Formula	Space group	System	Theory	V/N [Å^3/atom]
Pt2Ge3Se5	R-3m	at 12 GPa	HSE06 hybrid DFT	17.6